DFT results

We ran scalar-relativistic LDA on an isolated pair of neutral Kr and I atoms (lowest electronic state found, relative to the separate atoms) (remark: not checked against measurements) and found that its interaction energy at a separation of 3.5 Å is -0.143 eV. When gaseous PdI2⁻ (doublet, anion of: palladium diiodide) is calculated with ωB97X-D3(BJ), the Hirshfeld charge on Pd is 0.33 e, the Hirshfeld atomic charge of each I is -0.67 e, the spin population (Hirshfeld) of the palladium atom is 0.90 and the Hirshfeld spin population on each I atom is 0.05. We ran r2SCAN+rVV10//rev-vdW-DF2 on CH2C(C)C(CH2)CH2 adsorbed on Ru(10-15) (remark: the same calculation in rev-vdW-DF2 missed its lab check) and found that its formation energy referenced to gas-phase CH4 and H2 is 4.55 eV. When an O atom (of a hydroxyl; neighbours Zn at 2.01 Å (which has 4 O), In at 2.25 Å (5 O), In at 2.27 Å (6 O); H at 0.989 Å; 0.99 Å from the defect) at interstitial H (charge -1; as a hydroxyl; nearest metals Zn at 2.6 Å, In at 2.7 Å, In at 2.8 Å, In at 3.0 Å and Ga at 3.2 Å) in amorphous InGaZnO_x (In/Ga/Zn molar ratio 2/2/1) is calculated with DFT (r2SCAN) (remark: not checked against measurements; a learned potential made the glass; metals trap two of the electrons, and in HSE06 such forms are almost never as stable as charge +1; includes a lasting rearrangement of the glass; without the cell's charged background, about 0.2 eV higher per unit of positive charge; with the core hole its sign may differ), the O 1s binding energy shift without final-state effects, relative to the O average in the defect-free film is 0.45 eV and the initial-state ΔBE(O 1s) vs. the same atom without the defect is 0.20 eV. We ran r2SCAN+rVV10//rev-vdW-DF2 on cyclo[CCHCHCHCH]* to CHCHCHCCH* over Al-terminated RuAl(100) (remark: not checked against measurements) and found that its reaction energy relative to isolated adsorbed species, without coadsorbate interactions is 0.73 eV. When gaseous Ga2(NMe2)4(Me)2 (from the crystal with space group P21/c, 4 formula units per primitive cell, an ordered model of a disordered crystal) is calculated with rev-vdW-DF2, the magnitude of the molecular dipole is 0.35 D, the lowest vibrational frequency in the harmonic approximation is 25 cm⁻¹, the average length of the Ga–N bonds is 1.988 Å and the average length of the Ga–C bonds is 1.973 Å. We ran DD-RSH-CAM on Co at an interstitial site (Co_i) in cubic strontium titanium trioxide (remark: a lower state may be missing; less sure for a partly filled d or f shell; an unsure finite-size correction; the carriers may be the host's own; a charge may not be stable; this method missed its lab check) and found that its (+5/+3) transition level above the valence band is 1.00 eV and its (+5/+3) transition level below the conduction band is 3.27 eV. We ran HISS on Sb replacing N (Sb_N) in β-trisilicon tetranitride (on the N site with 3 Si neighbours at a mean 1.74 Å, net spin 0 μB at charge -2 and 1 μB at charge -3) (remark: it has rearranged away from the named sites; one charge is never the lowest (negative U); such values missed their lab check) and found that its Franck–Condon relaxation energy in charge state -2 after a vertical transition from charge state -3 is 1.32 eV, its Huang–Rhys factor S for relaxation in charge state -2 from the geometry of charge state -3 is 47, its ħω_eff, charge state q = -2, along the -2/-3 configuration coordinate is 25 meV, its Franck–Condon relaxation energy in charge state -3 after a vertical transition from charge state -2 is 0.93 eV, its Huang–Rhys factor S for relaxation in charge state -3 from the geometry of charge state -2 is 31 and its ħω_eff, charge state q = -3, along the -2/-3 configuration coordinate is 25 meV. We ran rev-vdW-DF2//r2SCAN+rVV10 on a full inhibitor layer of aniline (bound by aniline → aniline*) on amorphous HfO2 surface with 6.7 F atoms per nm² (1.19 nm² cell, 3.3 molecules per nm²) (remark: r2SCAN+rVV10 missed its lab check on layers' densities and losses; one patch of a glass that a learned potential made; the slab has a lower form) and found that its mean reaction energy per molecule is -1.22 eV and its reaction energy for reinstating the most weakly bound molecule in the layer is -0.89 eV. We ran DFT-PBEsol on isolated Mo(ads) on biaxially strained Ta(110) (ε = −1.5%, compressive) (remark: the same calculation in r2SCAN+rVV10 missed its lab check on metal adatoms) and found that its adatom binding energy relative to the free atom (negative = bound) is -5.832 eV. We ran LAK on r2SCAN geometries on an O atom (bonded to 1 In, 2 Ga and 1 Zn; 2.95 Å from the defect) at an O vacancy (charge +2; the missing O was bonded to 3 Ga; nearest metals Ga at 1.7 Å, Ga at 2.1 Å, Ga at 2.7 Å, Ga at 2.7 Å and In at 3.3 Å) in a-InGaZnO4 (cooling rate 3 K/ps) (remark: such values missed their lab check; a learned potential made the glass; includes a lasting rearrangement of the glass) and found that its ¹⁷O quadrupole coupling C_Q (eQV_zz/h) is -2.38 MHz. When the reaction Nb(CO)4* → Nb(CO)3* + CO* on Si-terminated NbSi2(10-12) is calculated with rev-vdW-DF2, the length of the breaking Nb-C bond in the transition state is 2.30 Å, the abs(ν_imag) at the TS, rigid slab is 222 cm⁻¹, the Bader charge on the adsorbate in the transition state (net) is -0.24 e and the zero-point energy correction to the forward activation energy is -0.03 eV.